Relaxed structures from a DFT study of Ge on As's site at the Ga core of the Lomer edge dislocation in GaAs (F-43m)

They can include metastable forms and reference structures, such as a clean host or a free molecule. Learned potentials proposed many of the starting structures, and made any amorphous part.

The defect in the dipole's cell (As279Ga280Ge, charge +1), relaxed in r2SCAN:
560
Lattice="19.9079 -20.1493 -2.0116 19.9108 20.1493 1.9971 0 0 16.0337" pbc="T T T"
Ga 19.96 -18.003 -0.008
As 22.056 -16.569 -0.011
As 18.081 -16.514 -0.008
Ga 20.446 -12.252 -0.008
Ga 24.436 -12.282 -0.011
Ga 16.552 -12.148 -0.006
Ga 12.634 -11.986 -0.005
As 26.514 -10.879 -0.01
As 18.535 -10.757 -0.007
As 22.456 -10.811 -0.01
As 10.615 -10.683 -0.004
As 14.642 -10.686 -0.006
Ga 8.601 -6.709 -0.003
Ga 12.62 -6.715 -0.005
Ga 16.51 -6.574 -0.006
Ga 20.374 -6.48 -0.008
Ga 24.381 -6.468 -0.01
Ga 28.471 -6.373 -0.011
Ga 32.585 -6.372 -0.012
As 10.615 -5.431 -0.004
As 6.715 -5.236 -0.003
As 14.503 -5.234 -0.005
As 18.358 -5.04 -0.007
As 22.319 -5.027 -0.009
As 26.357 -4.972 -0.01
As 34.697 -4.972 -0.012
As 30.527 -4.85 -0.011
Ga 12.424 -1.464 -0.004
Ga 8.834 -1.449 -0.004
Ga 5.649 -0.8 -0.002
Ga 15.738 -0.83 -0.006
Ga 1.567 -0.739 -0.001
Ga 19.703 -0.746 -0.008
Ga 23.729 -0.7 -0.009
Ga 37.334 -0.697 -0.014
Ga 27.821 -0.621 -0.01
Ga 33.238 -0.62 -0.012
As 19.558 -19.403 1.996
Ga 18.297 -15.099 1.996
Ga 22.264 -15.142 1.994
As 20.333 -13.674 1.995
As 24.345 -13.726 2
As 16.481 -13.523 1.998
Ga 18.536 -9.365 1.997
Ga 22.459 -9.367 1.995
Ga 26.503 -9.389 1.994
Ga 30.527 -9.392 1.994
Ga 10.614 -9.345 2
Ga 14.636 -9.348 2.001
As 8.601 -8.034 2.006
As 12.629 -8.036 2.006
As 16.58 -7.938 1.999
As 20.473 -7.9 1.996
As 24.465 -7.926 1.994
As 28.512 -7.869 1.994
Ga 10.604 -4.114 1.983
Ga 6.78 -3.905 2.024
Ga 14.421 -3.892 2.009
Ga 18.17 -3.633 1.999
Ga 22.133 -3.598 1.996
Ga 26.222 -3.518 1.994
Ga 34.835 -3.517 1.992
Ga 30.529 -3.358 1.993
As 5.11 -2.209 1.99
As 16.112 -2.213 2.008
As 20.048 -2.147 1.998
As 24.057 -2.117 1.995
As 36.997 -2.115 1.99
As 28.224 -2.022 1.994
As 32.831 -2.022 1.992
Ga 8.207 1.928 2.032
Ga 4.075 2.102 2
Ga 17.168 2.109 2.006
Ga 21.188 2.146 1.997
Ga 25.128 2.203 1.996
Ga 35.93 2.206 1.99
Ga 28.796 2.679 1.993
Ga 32.264 2.68 1.992
As 10.625 3.156 2.024
As 6.256 3.483 2.019
As 14.98 3.479 2.001
As 19.092 3.586 1.998
As 23.066 3.634 1.996
As 26.771 3.928 1.994
As 34.287 3.931 1.992
As 30.53 4.276 1.993
Ga 8.605 7.727 2.001
Ga 12.636 7.738 2.003
Ga 16.707 7.87 1.998
Ga 20.698 7.896 1.997
Ga 24.593 8 1.995
Ga 28.509 8.162 1.994
As 10.618 9.254 2.001
As 14.634 9.276 2
As 18.687 9.335 1.998
As 22.607 9.389 1.995
As 26.501 9.462 1.994
Ga 24.628 13.571 1.995
Ga 16.767 13.684 1.999
Ga 20.77 13.669 1.997
As 18.826 15.124 1.997
As 22.782 15.108 1.996
As 8.786 -2.603 2.08
As 12.413 -2.568 2.091
Ga 13.006 1.963 2.05
Ga 19.954 -18.004 4.001
As 22.047 -16.564 4
As 18.077 -16.513 4.001
Ga 20.444 -12.251 4
Ga 24.432 -12.275 4.002
Ga 16.551 -12.149 4.003
Ga 12.633 -11.985 4.004
As 26.512 -10.876 4
As 18.534 -10.756 4.002
As 22.453 -10.807 4.001
As 10.616 -10.682 4.006
As 14.642 -10.687 4.006
Ga 8.625 -6.692 4.009
Ga 12.602 -6.696 4.009
Ga 16.507 -6.572 4.004
Ga 20.373 -6.478 4
Ga 24.381 -6.467 3.998
Ga 28.47 -6.372 3.997
Ga 32.585 -6.371 3.996
As 10.617 -5.385 4.019
As 6.712 -5.253 4.026
As 14.503 -5.237 4.017
As 18.356 -5.039 4.004
As 22.318 -5.026 4
As 26.357 -4.971 3.998
As 34.696 -4.971 3.996
As 30.527 -4.849 3.997
Ga 9.373 -1.206 4.034
Ga 5.538 -0.831 4.006
Ga 15.68 -0.814 4.013
Ga 1.542 -0.742 4.006
Ga 19.692 -0.741 4.003
Ga 23.727 -0.699 4
Ga 37.327 -0.697 3.994
Ga 27.82 -0.62 3.998
Ga 33.236 -0.621 3.996
As 7.727 0.545 4.021
As 13.482 0.545 4.013
As 3.678 0.699 4.005
As 17.552 0.701 4.003
As 21.584 0.746 4
As 25.622 0.816 4
As 35.432 0.819 3.994
As 29.286 1.342 3.997
As 31.773 1.343 3.996
Ga 10.631 4.674 4.02
Ga 6.4 4.928 4.011
Ga 14.827 4.925 4.008
Ga 18.881 5.01 4.003
Ga 22.849 5.05 4.001
Ga 26.68 5.3 3.998
Ga 34.377 5.302 3.996
Ga 30.529 5.574 3.997
As 8.583 6.228 4.01
As 12.66 6.24 4.012
As 16.795 6.417 4.003
As 20.812 6.474 4.001
As 24.665 6.625 3.999
As 28.517 6.831 3.998
As 32.539 6.833 3.996
Ga 14.644 10.765 4.004
Ga 18.685 10.781 4.002
Ga 22.604 10.78 4
Ga 26.505 10.802 4.002
As 16.68 12.225 4.003
As 20.668 12.246 4.001
As 24.558 12.206 4
As 12.632 12.282 4.004
Ga 22.98 16.517 4.004
Ga 19.017 16.556 4.001
As 21.099 18.003 3.999
Ga 11.802 -1.179 4.055
As 19.556 -19.404 6.005
Ga 18.296 -15.099 6.005
Ga 22.262 -15.14 6.004
As 20.331 -13.673 6.005
As 24.348 -13.731 6.003
As 16.48 -13.523 6.007
Ga 18.534 -9.363 6.006
Ga 22.455 -9.362 6.004
Ga 26.502 -9.385 6.002
Ga 30.527 -9.389 6.001
Ga 10.615 -9.342 6.011
Ga 14.632 -9.342 6.009
As 8.605 -8.028 6.013
As 12.626 -8.029 6.013
As 16.578 -7.936 6.01
As 20.469 -7.897 6.006
As 24.464 -7.924 6.003
As 28.512 -7.867 6.002
Ga 10.611 -4.031 6.013
Ga 6.829 -3.867 6.013
Ga 14.388 -3.856 6.011
Ga 18.163 -3.624 6.007
Ga 22.132 -3.596 6.004
Ga 26.222 -3.517 6.002
Ga 34.833 -3.517 6
Ga 30.528 -3.357 6.001
As 8.784 -2.523 6.012
As 12.433 -2.512 6.011
As 5.111 -2.218 6.012
As 16.11 -2.21 6.01
As 20.048 -2.146 6.006
As 24.057 -2.116 6.004
As 36.994 -2.116 5.999
As 28.223 -2.022 6.002
As 32.83 -2.022 6
Ga 8.177 1.915 6.021
Ga 13.034 1.934 6.019
Ga 4.057 2.1 6.011
Ga 17.173 2.106 6.008
Ga 21.189 2.146 6.005
Ga 25.128 2.202 6.004
Ga 35.927 2.205 5.998
Ga 28.796 2.679 6.002
Ga 32.263 2.68 6.001
As 10.615 3.124 6.01
As 6.241 3.476 6.011
As 14.986 3.475 6.008
As 19.094 3.585 6.005
As 23.067 3.634 6.005
As 26.771 3.927 6.002
As 34.285 3.931 6
As 30.529 4.275 6.001
Ga 8.603 7.732 6.011
Ga 12.638 7.741 6.014
Ga 16.708 7.871 6.008
Ga 20.699 7.896 6.005
Ga 24.592 7.999 6.004
Ga 28.51 8.163 6.003
As 10.618 9.256 6.011
As 14.635 9.278 6.01
As 18.688 9.336 6.007
As 22.608 9.389 6.004
As 26.501 9.461 6.006
Ga 24.623 13.564 6.011
Ga 16.767 13.685 6.006
Ga 20.768 13.668 6.006
As 18.825 15.124 6.005
As 22.78 15.105 6.006
Ga 19.954 -18.004 8.01
As 22.047 -16.563 8.009
As 18.077 -16.513 8.009
Ga 20.444 -12.251 8.01
Ga 24.432 -12.275 8.005
Ga 16.551 -12.148 8.011
Ga 12.634 -11.986 8.012
As 26.512 -10.876 8.005
As 18.534 -10.756 8.01
As 22.453 -10.807 8.006
As 10.616 -10.684 8.013
As 14.642 -10.687 8.011
Ga 8.628 -6.682 8.013
Ga 12.599 -6.68 8.011
Ga 16.497 -6.562 8.011
Ga 20.369 -6.475 8.009
Ga 24.379 -6.466 8.007
Ga 28.47 -6.372 8.006
Ga 32.584 -6.371 8.005
As 10.614 -5.37 8.012
As 6.723 -5.232 8.014
As 14.499 -5.223 8.012
As 18.354 -5.036 8.01
As 22.317 -5.026 8.009
As 26.356 -4.971 8.007
As 34.696 -4.971 8.005
As 30.526 -4.849 8.006
Ga 9.387 -1.235 8.012
Ga 11.822 -1.227 8.012
Ga 5.543 -0.823 8.015
Ga 15.673 -0.811 8.01
Ga 1.539 -0.744 8.016
Ga 19.69 -0.74 8.009
Ga 23.727 -0.699 8.008
Ga 37.325 -0.698 8.003
Ga 27.82 -0.62 8.007
Ga 33.235 -0.621 8.005
As 7.742 0.53 8.014
As 13.473 0.536 8.011
As 3.675 0.698 8.016
As 17.551 0.7 8.009
As 21.583 0.746 8.009
As 25.621 0.815 8.008
As 35.431 0.819 8.003
As 29.285 1.342 8.006
As 31.772 1.343 8.005
Ga 10.618 4.651 8.013
Ga 6.404 4.918 8.014
Ga 14.826 4.923 8.011
Ga 18.88 5.009 8.009
Ga 22.848 5.049 8.009
Ga 26.68 5.299 8.006
Ga 34.376 5.302 8.004
Ga 30.529 5.573 8.005
As 8.582 6.225 8.013
As 12.652 6.229 8.012
As 16.793 6.415 8.011
As 20.811 6.472 8.009
As 24.664 6.623 8.008
As 28.517 6.83 8.006
As 32.538 6.832 8.005
Ga 14.646 10.769 8.012
Ga 18.685 10.781 8.011
Ga 22.603 10.779 8.011
Ga 26.511 10.806 8.009
As 16.682 12.227 8.011
As 20.668 12.245 8.01
As 24.557 12.202 8.014
As 12.633 12.283 8.012
Ga 22.973 16.517 8.01
Ga 19.012 16.554 8.01
As 21.093 18.002 8.008
As 19.558 -19.403 10.015
Ga 18.297 -15.099 10.014
Ga 22.264 -15.142 10.015
As 20.333 -13.674 10.014
As 24.345 -13.726 10.007
As 16.481 -13.524 10.015
Ga 18.534 -9.363 10.014
Ga 22.458 -9.366 10.012
Ga 26.503 -9.389 10.011
Ga 30.527 -9.391 10.009
Ga 10.615 -9.342 10.015
Ga 14.632 -9.342 10.013
As 8.605 -8.029 10.013
As 12.626 -8.029 10.01
As 16.578 -7.936 10.012
As 20.472 -7.9 10.013
As 24.465 -7.926 10.011
As 28.512 -7.868 10.01
Ga 10.611 -4.032 10.011
Ga 6.829 -3.867 10.013
Ga 14.388 -3.856 10.012
Ga 18.163 -3.624 10.012
Ga 22.132 -3.596 10.012
Ga 26.222 -3.517 10.011
Ga 34.833 -3.517 10.009
Ga 30.528 -3.357 10.01
As 8.784 -2.523 10.013
As 12.433 -2.513 10.014
As 5.11 -2.218 10.017
As 16.11 -2.21 10.011
As 20.047 -2.146 10.013
As 24.057 -2.116 10.012
As 36.994 -2.116 10.008
As 28.223 -2.022 10.011
As 32.83 -2.022 10.009
Ga 8.177 1.916 10.007
Ga 13.033 1.934 10.003
Ga 4.056 2.1 10.021
Ga 17.172 2.106 10.011
Ga 21.188 2.146 10.012
Ga 25.128 2.202 10.012
Ga 35.927 2.205 10.007
Ga 28.796 2.679 10.01
Ga 32.263 2.679 10.009
As 10.615 3.124 10.016
As 6.241 3.476 10.018
As 14.986 3.475 10.014
As 19.094 3.585 10.014
As 23.067 3.634 10.013
As 26.771 3.927 10.011
As 34.285 3.931 10.009
As 30.529 4.275 10.01
Ga 8.603 7.732 10.016
Ga 12.638 7.741 10.011
Ga 16.707 7.871 10.014
Ga 20.697 7.894 10.013
Ga 24.594 8 10.012
Ga 28.51 8.162 10.011
As 10.618 9.256 10.015
As 14.635 9.279 10.013
As 18.687 9.336 10.015
As 22.606 9.385 10.012
As 26.503 9.461 10.011
Ga 24.637 13.579 10.012
Ga 16.766 13.685 10.016
Ga 20.769 13.668 10.014
As 18.825 15.124 10.014
As 22.782 15.106 10.013
Ga 19.96 -18.004 12.019
As 22.056 -16.569 12.019
As 18.081 -16.514 12.018
Ga 20.445 -12.251 12.018
Ga 24.436 -12.282 12.017
Ga 16.552 -12.148 12.018
Ga 12.634 -11.985 12.02
As 26.513 -10.879 12.015
As 18.535 -10.756 12.018
As 22.456 -10.811 12.016
As 10.616 -10.682 12.019
As 14.643 -10.687 12.016
Ga 8.625 -6.692 12.017
Ga 12.602 -6.696 12.014
Ga 16.507 -6.573 12.017
Ga 20.373 -6.479 12.016
Ga 24.381 -6.468 12.015
Ga 28.471 -6.373 12.015
Ga 32.584 -6.372 12.014
As 10.617 -5.385 12.006
As 6.712 -5.253 12.001
As 14.504 -5.237 12.006
As 18.357 -5.039 12.014
As 22.319 -5.027 12.016
As 26.357 -4.972 12.015
As 34.696 -4.972 12.013
As 30.527 -4.85 12.014
Ga 9.372 -1.207 11.991
Ga 11.804 -1.18 11.97
Ga 5.537 -0.832 12.023
Ga 15.68 -0.813 12.008
Ga 1.542 -0.742 12.026
Ga 19.692 -0.741 12.016
Ga 23.727 -0.699 12.016
Ga 37.327 -0.697 12.012
Ga 27.82 -0.62 12.015
Ga 33.236 -0.621 12.013
As 7.726 0.544 12.006
As 13.483 0.546 12.01
As 3.677 0.699 12.026
As 17.552 0.701 12.016
As 21.583 0.746 12.017
As 25.622 0.816 12.017
As 35.432 0.819 12.012
As 29.286 1.342 12.015
As 31.773 1.343 12.014
Ga 10.632 4.673 12.006
Ga 6.4 4.928 12.019
Ga 14.827 4.926 12.015
Ga 18.881 5.01 12.017
Ga 22.848 5.049 12.017
Ga 26.68 5.299 12.015
Ga 34.377 5.302 12.013
Ga 30.529 5.573 12.014
As 8.583 6.228 12.017
As 12.66 6.24 12.012
As 16.795 6.417 12.018
As 20.812 6.473 12.018
As 24.665 6.623 12.015
As 28.517 6.83 12.015
As 32.539 6.832 12.013
Ga 14.644 10.765 12.019
Ga 18.684 10.781 12.019
Ga 22.603 10.779 12.014
Ga 26.51 10.806 12.014
As 16.68 12.225 12.02
As 20.668 12.245 12.017
As 24.557 12.202 12.009
As 12.632 12.282 12.021
Ga 22.973 16.517 12.016
Ga 19.012 16.554 12.019
As 21.093 18.002 12.019
As 8.786 -2.603 13.946
As 12.413 -2.569 13.935
As 19.572 -19.407 14.022
Ga 18.298 -15.098 14.022
Ga 22.266 -15.142 14.021
As 20.335 -13.674 14.021
As 24.355 -13.737 14.02
As 16.482 -13.523 14.023
Ga 18.536 -9.365 14.023
Ga 22.459 -9.367 14.02
Ga 26.504 -9.39 14.019
Ga 30.527 -9.392 14.018
Ga 10.614 -9.345 14.025
Ga 14.636 -9.348 14.021
As 8.601 -8.033 14.02
As 12.629 -8.036 14.018
As 16.58 -7.938 14.022
As 20.473 -7.9 14.021
As 24.466 -7.927 14.019
As 28.513 -7.869 14.019
Ga 10.604 -4.114 14.042
Ga 6.78 -3.905 14.003
Ga 14.422 -3.892 14.014
Ga 18.17 -3.634 14.019
Ga 22.133 -3.598 14.02
Ga 26.222 -3.518 14.019
Ga 34.834 -3.517 14.017
Ga 30.529 -3.358 14.018
As 5.11 -2.209 14.04
As 16.113 -2.213 14.013
As 20.048 -2.147 14.02
As 24.057 -2.117 14.02
As 36.997 -2.115 14.016
As 28.224 -2.022 14.019
As 32.831 -2.022 14.018
Ga 8.204 1.924 13.997
Ga 13.005 1.965 13.972
Ga 4.075 2.102 14.031
Ga 17.168 2.109 14.013
Ga 21.188 2.146 14.02
Ga 25.128 2.202 14.021
Ga 35.93 2.205 14.016
Ga 28.796 2.679 14.019
Ga 32.264 2.68 14.017
As 10.624 3.155 14.002
As 6.256 3.484 14.01
As 14.98 3.479 14.022
As 19.092 3.586 14.022
As 23.066 3.634 14.021
As 26.771 3.927 14.02
As 34.287 3.931 14.017
As 30.53 4.275 14.018
Ga 8.605 7.728 14.026
Ga 12.636 7.738 14.022
Ga 16.707 7.87 14.023
Ga 20.698 7.896 14.022
Ga 24.592 7.999 14.019
Ga 28.51 8.163 14.018
As 10.618 9.254 14.025
As 14.634 9.276 14.024
As 18.687 9.336 14.023
As 22.607 9.389 14.02
As 26.501 9.461 14.017
Ga 24.623 13.565 14.012
Ga 16.766 13.684 14.024
Ga 20.768 13.668 14.022
As 18.825 15.124 14.023
As 22.78 15.105 14.02
As 13.505 0.627 16.028
As 3.723 0.682 16.032
Ge 7.854 0.659 16.033
As 17.57 0.716 16.027
As 21.587 0.748 16.026
As 25.623 0.816 16.025
As 35.438 0.818 16.02
As 29.287 1.342 16.023
As 31.774 1.344 16.022
Ga 10.631 4.66 16.029
Ga 6.412 4.906 16.031
Ga 14.823 4.925 16.028
Ga 18.88 5.01 16.026
Ga 22.848 5.05 16.026
Ga 26.68 5.3 16.023
Ga 34.378 5.303 16.021
Ga 30.529 5.574 16.022
As 8.586 6.222 16.03
As 12.656 6.236 16.029
As 16.793 6.414 16.028
As 20.811 6.473 16.026
As 24.664 6.624 16.024
As 28.517 6.831 16.023
As 32.539 6.833 16.021
Ga 14.644 10.765 16.029
Ga 18.685 10.781 16.027
Ga 22.604 10.781 16.025
Ga 26.505 10.802 16.021
As 16.68 12.224 16.028
As 20.668 12.246 16.026
As 24.558 12.206 16.023
As 12.632 12.281 16.029
Ga 22.98 16.517 16.023
Ga 19.016 16.555 16.028
As 21.099 18.002 16.028
